First-principles data

Q: What does rev-vdW-DF2 give for the C2H2/Rh(111) adsorption system?
A: The smallest bond length between C of the adsorbate and Rh of the surface is 2.01 angstrom, the C–H bond distance in the adsorbate is 1.10 angstrom and the d(C–C) in the adsorbate is 1.39 angstrom.